First-principles data

| formula | symmetry | system | method | remark | result |
|---|---|---|---|---|---|
| hafnium niobium molybdenum sulfide (HfNbMoS6) | R3 | - | r2SCAN+rVV10 | not the ground state | density of states within about 0.2 eV of the Fermi level 0.244 states/eV per atom; spin polarisation near the Fermi level 25.51 %; largest spin moment on one atom 1.738 μB |
| stannite silver zinc tin sulfide | - | at 1.5 GPa | r2SCAN0 | - | computed smallest direct gap 2.351 eV |